Computed values

Calculations on Ag<sub>17</sub>La<sub>2</sub> (R-3m, no. 166) with PBEsol yield a K<sub>0</sub> of 100 GPa.
With MACE-MPA-0 (machine-learned potential), we obtain for Pt2PdNiSi4 (Pm) a K<sub>0</sub> of 163 GPa.
Calculations on AlO<sub>6</sub>Sc<sub>3</sub> (R3, no. 146) with RPBE yield a K<sub>0</sub> of 169 GPa.
With PET-MAD-S 1.6 (machine-learned potential), we obtain for CGe<sub>2</sub>Sn<sub>3</sub> (Cm, no. 8) a K<sub>0</sub> of 65 GPa.
Calculations on Ba<sub>2</sub>O<sub>6</sub>PbSn (P4/mmm, no. 123) with SevenNet-0 (machine-learned potential) yield a K<sub>0</sub> of 112 GPa.
Calculations on ordered Hf<sub>0.5</sub>Ti<sub>0.5</sub>GeSi (F222, no. 22) with PBE yield a K<sub>0</sub> of 125 GPa.
Calculations on WMoRu6 (P-6m2) with PBE yield a K<sub>0</sub> of 304 GPa.
In the lab, CdSe (P63mc) shows a bulk modulus of 53 GPa. Calculations on wurtzite cadmium selenide with r²SCAN yield a K<sub>0</sub> of 52 GPa.
Experimentally, AlP (F-43m) has a bulk modulus of 95 GPa. Calculations on cubic aluminum phosphide with r²SCAN yield a K<sub>0</sub> of 91 GPa.
Calculations on GeIn<sub>4</sub>N<sub>6</sub>Zn (Cm, no. 8) with SevenNet-0 (machine-learned potential) yield a K<sub>0</sub> of 126 GPa.
With PET-OMAD-S+D3(BJ) (machine-learned potential), we obtain for AlGa<sub>5</sub>N<sub>6</sub> (Cm, no. 8) a K<sub>0</sub> of 193 GPa.
Calculations on CuAu-I-type GaSb<sub>0.5</sub>As<sub>0.5</sub> with PBE yield a K<sub>0</sub> of 53 GPa.
With MACE-MPA-0 (machine-learned potential), we obtain for Ga3Al2As3Bi2 (R3m) a K<sub>0</sub> of 47 GPa.
Calculations on MgO<sub>4</sub>SnZn (Imma, no. 74) with SevenNet-l3i5 (machine-learned potential) yield a K<sub>0</sub> of 139 GPa.
With MACE-MPA-0 (machine-learned potential), we obtain for CHfSiTa (P4/mmm, no. 123) a K<sub>0</sub> of 187 GPa.
With PET-MAD-S 1.6 (machine-learned potential), we obtain for La2TiMoN4 (P-6m2) a K<sub>0</sub> of 188 GPa.
With MACE-MPA-0 (machine-learned potential), we obtain for AsB<sub>2</sub>Sb (P-4m2, no. 115) a K<sub>0</sub> of 129 GPa.
Calculations on MgN<sub>2</sub>Zr (R-3m, no. 166) with PET-OMat-S+D3(BJ) (machine-learned potential) yield a K<sub>0</sub> of 186 GPa.
With rigid-ion Morse (force field), we obtain for BaCaGe2O6 (P4/mmm) a K<sub>0</sub> of 198 GPa.
Measurements on unstrained BaTe (6-coordinated) find a bulk modulus of 29.4 GPa. With PBE, we obtain for barium telluride (Fm-3m, no. 225) (fixed EuTe cell) a K<sub>0</sub> of 76 GPa.
With optB88-vdW, we obtain for BiGe<sub>2</sub>SbTe<sub>5</sub> (R3m, no. 160) a K<sub>0</sub> of 29 GPa.
Calculations on In3GaN2As2 (Pmm2) with PET-MAD-S 1.6 (machine-learned potential) yield a K<sub>0</sub> of 90 GPa.
Calculations on ordered In<sub>0.25</sub>Sc<sub>0.5</sub>Al<sub>0.25</sub>N (P-4m2, no. 115) with PBEsol yield a K<sub>0</sub> of 154 GPa.
With SevenNet-0+D3(BJ) (machine-learned potential), we obtain for Bi<sub>3</sub>S<sub>6</sub>Sb (R3m, no. 160) a K<sub>0</sub> of 37 GPa.
With MACE-MPA-0 (machine-learned potential), we obtain for Cu5CdO6 (Cm) a K<sub>0</sub> of 50 GPa.
Calculations on BrCs<sub>3</sub>I<sub>2</sub> (I4/mmm, no. 139) with SevenNet-l3i5 (machine-learned potential) yield a K<sub>0</sub> of 8 GPa.
Calculations on PbSe<sub>3</sub>Tl<sub>2</sub> (C2/m, no. 12) with PET-OMAD-S (machine-learned potential) yield a K<sub>0</sub> of 46 GPa.
In the lab, KTaO3 (Pm-3m) shows a bulk modulus of 235 GPa (cubic perovskite, adiabatic). With PET-MAD-S 1.6 (machine-learned potential), we obtain for KTaO3 (Pm-3m) a K<sub>0</sub> of 182 GPa.
Calculations on AgCu4As3S4 (Pm) with PET-OMAD-S (machine-learned potential) yield a K<sub>0</sub> of 68 GPa.
Calculations on Al<sub>2</sub>Bi<sub>2</sub>Ga<sub>3</sub>P<sub>3</sub> (R3m, no. 160) with MACE-MPA-0 (machine-learned potential) yield a K<sub>0</sub> of 54 GPa.
Calculations on AlAs<sub>3</sub>Ga<sub>6</sub>P<sub>4</sub> (R3m, no. 160) with MACE-MPA-0 (machine-learned potential) yield a K<sub>0</sub> of 78 GPa.
Calculations on KMgN<sub>2</sub>Y (P-4m2, no. 115) with LDA yield a K<sub>0</sub> of 44 GPa.